First-principles data

[LAK on r²SCAN geometries] a-In-Zn-O (cation ratio In:Zn = 1:3), O atom (bonded to 2 In and 1 Zn; 3.59 Å from the defect) at an O vacancy holding one H (charge -1; as H on metal; the missing O was bonded to 3 In and 1 Zn; nearest metals In at 1.6 Å, In at 2.0 Å, Zn at 2.3 Å, In at 2.7 Å and In at 3.6 Å) (remark: such values missed their lab check; a learned potential made the glass; it may ionize in a larger cell; metals trap two of the electrons, and in HSE06 such forms are almost never as stable as charge +1): ¹⁷O C_Q = 4.50 MHz
[r²SCAN with semicore states] non-crystalline In–Ga–Zn oxide with [In]:[Ga]:[Zn] = 3:1:1, O atom (bonded to 4 In at 2.17 to 2.27 Å), no defects, quench #6 (remark: such values missed their lab check; a learned potential made the glass): ¹⁷O C_Q = -2.29 MHz